Simulation summary

At the DFT (r2SCAN) level, Ag8Li [P-3m1] shows a volume of 17.1 Å³/atom.